Simulation summary

## LiCuNiF6 (P4_2nm)
r2SCAN+U results
net magnetic moment: 0.00 μB per atom